compound	space group	functional	remark	total energy per atom referenced to the wurtzite (B4) structure [meV atom⁻¹]
rock-salt cadmium monosulfide	Fm3̄m	DFT-PBE	doubtful: it includes the strain energy of another functional's geometry	135.0